Calculations on the reaction Zr* + PMe3(g) → Zr(PMe3)* at a top Zr atom (originally bonded to 6 F) on ZrF₄(100) in the β phase (1.54 nm² cell) with rev-vdW-DF2//r2SCAN+rVV10 (remark: not checked against measurements) yield a ΔE_rxn for the ligand-uptake step of -1.44 eV.

With rev-vdW-DF2//r2SCAN+rVV10, we obtain for the reaction Al(acnac)* + Hacnac(g) → Al(acnac)2* + H* (on O) (acnac = 4-iminopent-2-en-2-olate) at a top Al atom (originally bonded to 3 O) on amorphous Al₂O₃ with an unpassivated surface (1.11 nm² cell) (remark: not checked against measurements; a state may be metastable; crowded by its periodic images; one patch of a glass that a learned potential made) a ΔE_rxn for the ligand-uptake step of -1.97 eV.

With HSE06-D3(BJ)//r2SCAN+rVV10, we obtain for the reaction Al(acac)* + F* + Sn(acac)2(g) → Al(acac)2* + SnF(acac)(g) at a top Al atom (originally bonded to 5 F) on five-coordinate site of α-AlF₃(011̄2) (1.92 nm² cell) (remark: not checked against measurements; a state may be metastable) a ΔE_rxn for the ligand-uptake step of 0.25 eV.

With HSE06-D3(BJ)//r2SCAN+rVV10, we obtain for the reaction HfH3* + F* + H2(g) → HfH4* + HF(g) at a top Hf atom (originally bonded to 5 F and 1 O) on amorphous HfO₂ (6.7 F nm⁻²) (1.19 nm² cell) (remark: not checked against measurements; one patch of a glass that a learned potential made; the surface is metastable, as it has a lower form) a ΔE_rxn for the ligand-uptake step of 1.90 eV.